MVS predicts that Pt2FeV [Pmmn] (remark: doubtful) has a net moment of 0.42 μB per atom.